Randomly distributed substitutional Mo on Ti sites in cubic NTi (space group Fm-3m, no. 225) (concentration 6% on the titanium sublattice, 2.9 per 100 sites overall) was studied in DFT-PBEsol, where its typical Mo–Mo nearest-neighbor distance equals 4.55 Å, its typical separation of Mo from its nearest Ti neighbour equals 2.89 Å, its typical separation of Mo from its nearest N neighbour equals 2.14 Å, its typical Ti–Ti nearest-neighbor distance equals 2.95 Å, its typical separation of Ti from its nearest N neighbour equals 2.09 Å and its typical N–N nearest-neighbor distance equals 2.94 Å.